Calculated properties

At the r²SCAN+rVV10 level, the band of the antisymmetric deformation of CH3 bonded to N (mixed with the umbrella of CH3 bonded to N; the higher in wavenumber of 2 such; 15 modes per cell) at the reacting site after the step Ti(NMe2)4 → Ti(NMe2)3* + NMe2* on Ru(0001)-(2×2)-O (hcp hollow, 1/4 ML) (simulation cell of 1.0 nm²) (remark: such values missed their lab check in r2SCAN+rVV10; the product may have lower forms) shows a lowest harmonic frequency in the band of 1416 cm^-1 and a position of the band's highest-lying mode in the harmonic approximation of 1508 cm^-1.
At the r2SCAN meta-GGA level, Pt solute at the Σ17 (530)[001] symmetrical tilt GB in bcc Mo (solute at the Mo site with the most free volume, 1 atom per 0.87 nm²) (remark: this method missed its lab check) shows an E_seg relative to a substitutional site in bulk Mo (negative if bound) of -0.87 eV.
At the DD-PBE0 on HSE06 geometries level, a substitutional Tc impurity at the Hf site in baddeleyite-type hafnium dioxide (charge -2, spin 1/2, about C1 symmetry, nucleus: Hf with 7 O at 2.00 to 2.25 Å, 3.28 Å from the atom with the most spin) shows a net unpaired spin inside the atomic Voronoi polyhedron of 0.000 electrons.
At the HSE06-D3(BJ)//r²SCAN+rVV10 level, the etch reaction SrF2(s) + 2 HBr(g) → SrBr2(g) + 2 HF(g) of SrF2 in its bulk form (Fm-3m) (remark: only r2SCAN+rVV10 has a lab check's verdict) shows a net reaction energy per atom removed of 3.62 eV.
According to PBEsol ΔSCF on r²SCAN+rVV10 geometries, a surface As atom (bonded to 3 Ga, and to C of the adsorbate; 0.5 Å below the adsorbate-free surface's top heavy atom) beside intact adsorbed hexafluorobutadiene on bare GaAs(110) (coverage 0.74 per nm²) (remark: its lab check passed, but had no case like this; its calibration, in a metal, may not carry over) has an As 3d5/2 binding energy (referenced to the vacuum level of the adsorbate-free surface, calibrated to one measured line) of 46.43 eV.
At the HSE06+rVV10 on r²SCAN+rVV10 geometries level, single Hf atom on freestanding 1H-phase MoTe2 monolayer with two Te vacancies on opposite faces at nearest sites (remark: the same calculation in r2SCAN+rVV10 missed its lab check; the saddle is unconfirmed) shows a saddle-point energy for permeation relative to the free atom of -5.84 eV and a ΔE_TS for passing through the sheet (ref. adatom on pristine sheet) of -3.62 eV.
According to HSE06//r²SCAN+rVV10, β-Si3N4(10-10) with 4.5 NH2 per nm² and 4.5 NH per nm², after exchanging 4.5 NH2 per nm² for Br (cell area 1.32 nm²) has an E_VBM − E_vac for the upper half of the slab of -6.90 eV and a lowest empty level of the top half of the slab, measured from vacuum of -1.59 eV.
At the rev-vdW-DF2 level, inward oxygen diffusion at PtSi(011) (Si-terminated) (cell axes with b < a < c, weakest-bound atom of 5.1 O/nm² adsorbed (4 per cell), the other adatoms kept on the surface, from the most stable site within the top 2.37 Å to the most stable site 2.37–4.73 Å below the surface) (remark: not checked against measurements; the layer reconstructs the surface, and other reconstructions may be lower; a whole plane shifted sideways, so it may depend on the slab's size; metastable, as a structure with a displaced host atom lies over 1 eV lower) shows a pre-exponential factor at 300 °C of 5.8e+12 s⁻¹.
According to rev-vdW-DF2, the reaction Al(C2H5)2(Cp)* → Al(C2H5)2* + (Cp)* on Al/Cu-terminated θ-CuAl2(101) (remark: this method puts whole depositions too far uphill) has a reaction energy for separately adsorbed reactants and products of -0.10 eV.
At the RPBE//r²SCAN+rVV10 level, the removal of one surface atom as Rh(g) on initially bare Rh(111), after adsorbing 16.1 N per nm² (0.75 nm² cell) (remark: not checked against measurements; a rebuilt layer, which a real surface needn't reach; an upper bound; r2SCAN+rVV10's magnetism here may be an artefact) shows a ΔE_rem (minimum over sites found, any ligands supplied by the surface) of 5.33 eV.
According to BEEF-vdW on rev-vdW-DF2 geometries, an ordered monolayer of the carboxylic acid C8H8O2 (R-COOH → RCOO* + H*, R = benzyl, H* on a surface anion) on TiO2(101) (anatase, clean surface) (2.58 molecules/nm², 1 per cell) (remark: this kind of calculation missed its lab check; such changes were mostly too negative) has a work function shift ΔΦ on coating (vacuum-level step, excluding band bending) of -1.23 eV.
According to CCSD(T)//ωB97X-D3(BJ), the gas-phase dissociative electron attachment e⁻ + GaF3(NHMe2) → GaF3⁻ + HNMe2 (remark: not checked against measurements) has a thermochemical threshold at 0 K of 0.12 eV.
At the PBEsol on r²SCAN geometries level, P substituted at the W position in non-crystalline W64B20N16 (mean value over the sites sampled) (remark: not checked against measurements; a learned potential made the glass) shows an E_f of the substitutional defect relative to bulk P and bulk W of 0.47 eV.
At the G0W0@ωB97X-D3(BJ)//ωB97X-D3(BJ) level, gaseous Se(OH)(OtBu) (name: (tert-butoxo)(hydroxo)selenium) (remark: not checked against measurements) shows an E_B of occupied level 15 (numbered from the HOMO, degenerate levels grouped) of 21.8 eV, an E_B of occupied level 16 (numbered from the HOMO, degenerate levels grouped) of 22.6 eV, an E_B of occupied level 17 (numbered from the HOMO, degenerate levels grouped) of 25.3 eV, an E_B of occupied level 18 (numbered from the HOMO, degenerate levels grouped) of 30.9 eV and an E_B of occupied level 19 (numbered from the HOMO, degenerate levels grouped) of 31.7 eV.
At the rev-vdW-DF2 level, the reaction AlH(CH3)2* → Al(CH3)2* + H* on Al-terminated γ-TiAl(110) precovered with 17.5 Al per nm² (A = 1.37 nm²) (remark: this method missed its lab check on clean surfaces' barriers; an adsorbed state may be short-lived) shows a forward barrier E_a,fwd, referenced to the adsorbed reactant of 0.54 eV and a reverse E_a relative to isolated adsorbed products of 0.23 eV.
At the r2SCAN meta-GGA level, a Zn atom (bonded to 4 O; 3.82 Å from the defect) (the higher in shift of 2 such) at interstitial H (charge +1; as a hydroxyl; nearest metals Ga at 2.4 Å, In at 2.5 Å, Zn at 2.6 Å, Zn at 2.7 Å and In at 3.2 Å) in a-In–Ga–Zn–O with cation ratio In:Ga:Zn = 2:1:3 (remark: not checked against measurements; a learned potential made the glass; includes a lasting rearrangement of the glass; without the cell's charged background, about 0.2 eV higher per unit of positive charge; with the core hole its sign may differ) shows an initial-state contribution to the Zn 1s binding energy shift from the average over Zn atoms in the defect-free film of -0.15 eV and an initial-state Zn 1s core-level shift (CLS) from the same atom's binding energy in the pristine structure of -0.05 eV.
At the r2SCAN meta-GGA level, Ru at the Ir(111)/3C-SiC(111) coincidence interface with Si-terminated SiC (interfacial solute density of one atom per 0.77 nm², 4:3 surface cells in coincidence at 30°, SiC side strained by 1.9% and 1.9%) (remark: not checked against measurements; an idealized interface, with no sites tried inside the SiC; the conductor would break within itself first) shows a solute free-surface segregation energy, Ir fracture surface vs bulk Ir substitutional site (negative if favourable) of -0.10 eV.
According to LAK on r²SCAN geometries, an O atom (bonded to 2 In and 1 Ga; 3.78 Å from the defect) at interstitial H (charge -1; as a hydroxyl; nearest metals Ga at 2.3 Å, Zn at 2.6 Å, Ga at 2.6 Å, In at 2.8 Å and Zn at 2.9 Å) in a-In–Ga–Zn–O with cation ratio In:Ga:Zn = 1:4:1 (remark: such values missed their lab check; a learned potential made the glass; metals trap two of the electrons, and in HSE06 such forms are almost never as stable as charge +1; includes a lasting rearrangement of the glass) has a C_Q (e²qQ/h) of ¹⁷O of 4.42 MHz.
According to PBEsol on HSE06 geometries, the N–Mg complex (N_O–Mg_Zr) in monoclinic zirconium oxide (P2_1/c) (charge 0, spin 1/2, on the O site with 3 Zr at a mean 2.09 Å, about C1 symmetry, nucleus: Zr with 6 O at 2.05 to 2.31 Å and 1 N at 2.26 Å, 2.26 Å from the atom with the most spin) (remark: the isotropic part is numerically unsure by about 3 MHz; the isotropic part lacks core polarization) has a ⁹¹Zr isotropic hyperfine coupling constant of 11.4 MHz.
At the r²SCAN+rVV10 level, SnS2 with a parallel MgCl2 layer on top in AbC CaB stacking (stacking sequence read from the bottom up, capital letters denote anions, lattice-matched by strain) (remark: not checked against measurements) shows an interlayer sliding energy measured from the AbC AbC registry of 52.76 meV per unit cell, a vertical separation between the closest atomic planes of neighboring layers of 3.738 Å and a change in electrostatic potential from the bottom vacuum to the top vacuum of 33.5 mV.
According to HSE06 ΔSCF, a Zr atom (bonded to 7 O at 2.01 to 2.60 Å; 3.0 Å from the defect's centre; 0.8 Å into the amorphous ZrO2 from the interface) at an O vacancy (charge 0; 2.8 Å into the amorphous ZrO2 from the interface) in a stack of amorphous ZrO2 on amorphous SiO2 (remark: atoms' shifts narrowly missed their lab check; one small model of the interface; includes a wider rearrangement of the stack; atoms move off their sites) has a Zr 3d chemical shift relative to the same atom in the absence of the defect of -2.11 eV.
According to ωB97M-V//ωB97X-D3(BJ), the product complex of the gas-phase ligand exchange MoO2(acac)2 + BH3 → MoH(O)2(acac) + BH2OC(CH3)(CHC(CH3)(O)) (singlet; acac: acetylacetonate) (remark: not checked against measurements) has an enthalpy minus the summed enthalpies of the isolated reactants, all at 298 K of -110.0 kJ mol⁻¹.
According to TASK on r²SCAN geometries, Si-substituted GaAlAs2 (P-4m2, 3.12% of Ga atoms replaced, dopant density 3.4×10²⁰ cm⁻³) (ordered alloy, periodic dopants in charge state q = 0, undoped lattice parameters from r2SCAN, w/o SOC) (remark: not checked against measurements) has an electron–dopant coupling strength (RMS matrix element × cell volume, Δk = 1.11 Å⁻¹, 0.00 eV from the CB edge) of 140 eV Å³.
At the LAK ΔSCF on r²SCAN geometries level, an O atom (of a hydroxyl; neighbours Zn at 2.10 Å (which has 3 O), In at 2.30 Å (6 O), In at 2.36 Å (6 O); H at 0.981 Å; 0.98 Å from the defect) at interstitial H (charge -1; as a hydroxyl; nearest metals In at 2.6 Å, Zn at 2.8 Å, In at 2.8 Å, In at 2.9 Å and In at 3.0 Å) in a-In–Ga–Zn–O with cation ratio In:Ga:Zn = 3:1:1 (remark: a learned potential made the glass; it may ionize in a larger cell; metals trap two of the electrons, and in HSE06 such forms are almost never as stable as charge +1; includes a lasting rearrangement of the glass; without the cell's charged background, about 0.2 eV higher per unit of positive charge) shows a core-electron binding energy shift ΔCEBE of O 1s from the O mean in the defect-free film of 1.11 eV.
According to B3LYP-D4/C-PCM, the second transition state in the aqueous cleavage of the Si-O bond of Si(OH)3-OH by HF2⁻ (4 further explicit waters, etchant at 1 mol/L, associative path; at this point: H transfer) has a Si–O distance to the leaving group of 1.828 Å and a magnitude of the unstable-mode frequency of 91 cm^-1.
At the r2SCAN meta-GGA level, a complex of hydrogen with silicon-site boron close to where HfO2 meets (001)-oriented Si (in the silicon, 3.1 Å away from interface 1 with HfO2, top (001) face) (remark: one site in one model; one charge is only metastable; the passivant doesn't stay bonded at the defect; the same calculation in HSE06 missed its lab check) shows a (-1/-2) charge transition level above the Si VBM of 1.30 eV.
According to PBEsol (partly with r²SCAN force constants) + T-matrix and Boltzmann transport, a substitutional Pb impurity at the Mg site in rock-salt magnesia (defect charge +2, concentration 1e20 cm⁻³, carrier-phonon scattering not included) (remark: the same calculation in r2SCAN missed its lab check on dopants that give free carriers) has a lattice thermal conductivity κ_L at 300 K in the mass-only approximation for defect scattering of 41.7 W/m·K.
According to PBEsol on rescaled r²SCAN geometries, a suspended (110)-oriented film, 2.29 nm in thickness, of cubic platinum dialuminide (Fm-3m) (11 atomic layers thick, [1-10] transport direction, T = 300 K) (remark: not checked against measurements) has a ballistic-limit G/W (chemical potential shift Δμ = -0.2 eV) of 20.4 G₀/nm, a ballistic-limit G/W (chemical potential shift Δμ = -0.1 eV) of 21.1 G₀/nm, a ballistic-limit G/W (chemical potential shift Δμ = +0.1 eV) of 21.0 G₀/nm and a ballistic-limit G/W (chemical potential shift Δμ = +0.2 eV) of 21.1 G₀/nm.
According to PBEsol on HSE06 geometries, the vacancy–Li complex (V_N–Li_Al) in w-aluminium nitride (charge -2, spin 1/2, about Cs symmetry, nucleus: Li with 3 N at 1.98 to 2.02 Å, part of the defect, 3.14 Å from the atom with the most spin) has a ⁷Li isotropic hyperfine coupling constant of -0.26 MHz, an axial component b of the ⁷Li hyperfine tensor (A∥ = A_iso + 2b) of 0.58 MHz, an e²qQ/h for ⁷Li of -0.26 MHz and a net unpaired spin inside the atomic Voronoi polyhedron of 0.021 electrons.
At the HSE06 ΔSCF on r²SCAN geometries level, an O atom (neighbours In at 2.07 Å (which has 5 O), In at 2.14 Å (4 O), In at 2.20 Å (6 O); 2.36 Å from the defect) at an O vacancy (charge +2; the missing O was bonded to 4 In; nearest metals In at 2.2 Å, In at 2.5 Å, In at 2.5 Å, In at 2.6 Å and In at 3.1 Å) in a-In–Ga–Zn–O with cation ratio In:Ga:Zn = 4:1:1 (remark: not checked against measurements; a learned potential made the glass; without the cell's charged background, about 0.2 eV higher per unit of positive charge) shows a core-electron binding energy shift ΔCEBE of O 1s from the O mean in the defect-free film of 0.55 eV.
According to HSE06 hybrid DFT, W-for-Ga substitution with extra H near the interface of a-SiO2 capping a-InGaZnO4 (model 2) (within non-crystalline InGaZnO4, 6.8 Å from interface no. 1) (remark: one site in one model; includes a wider rearrangement of the stack; an unsure charge correction; not checked against measurements) has a binding energy (positive if bound) relative to interstitial H 5.0 Å into the amorphous InGaZnO4, Fermi level at the VBM of amorphous InGaZnO4 of 0.10 eV, a binding energy (positive if bound) relative to interstitial H 5.0 Å into the amorphous InGaZnO4, Fermi level at mid-gap of amorphous InGaZnO4 of 0.10 eV and an E_b(H) referenced to H interstitial 5.0 Å inside a-InGaZnO4, bound > 0, E_F = E_C of a-InGaZnO4 of 0.10 eV.
According to DFT (PBEsol), the band of the N-H stretch of NH bonded to N and Ru (one mode per cell) at the reacting site after the step O-Ru(EtCp)* + N2H4 → O-Ru(NHNH2)* + EtCpH (earlier: Ru(EtCp)(dmpd) binds at O-H and loses dmpd as Hdmpd; dmpd = 2,4-dimethylpentadienyl) on α-cristobalite SiO2(101) with 4.9 single silanols per nm² (1.6 nm² cell) (remark: not checked against measurements; the product may have lower forms) has a surface-normal component of the infrared intensity per cell of 3.2 km/mol.